rhombohedral IrAgS2 in R3m by r2SCAN -> enthalpy of formation -0.34 eV per atom
monoclinic In4Bi2S9 in P21/m, H_i by the study of a defect in DD-RSH-CAM (on r²SCAN+rVV10's structures) -> DD-RSH-CAM acceptor transition level of the defect relative to the valence band maximum 2.23 eV, distance of the deepest charge transition level from the closer band edge, calculated with DD-RSH-CAM 0.40 eV, DD-RSH-CAM donor level of Hi below the conduction band minimum 0.40 eV
orthorhombic ScY2Si2 in Immm by r2SCAN -> calculated density 4.12 g/cm^3, energy above the lowest-energy combination of other phases 47 meV per atom, cohesive energy 5.10 eV per atom, electronic density of states at the Fermi level N(EF) 0.44 per eV per atom
monoclinic RhAcSi3 in C2/m by r2SCAN -> calculated density 7.27 g/cm^3, energy above the lowest-energy combination of other phases 20 meV per atom, cohesive energy 5.36 eV per atom, electronic density of states at the Fermi level N(EF) 0.31 per eV per atom
orthorhombic ordered Ba2.5Sr0.5Fe2O6 in Cmmm by r²SCAN+U -> maximum local magnetic moment 3.74 μB, μ0M 0.00 T, energy advantage of parallel spin alignment over the best alternative arrangement -171 meV per magnetic atom
triclinic Nd4C3O4 in P-1 by r2SCAN (remark: 4f moments left out) -> magnetization M 0.00 Bohr magnetons per atom
monoclinic MoO2 by r2SCAN -> enthalpy of formation -2.11 eV per atom; vs measured: formation enthalpy = -585.2 kJ/mol
KLaCu2Sb2S6 in Pmn21, (110) surface, slab: large by the study of adsorption in HSE06+D4 (starting from r²SCAN's structures) -> CO adsorption energy (HSE06+D4) -0.84 eV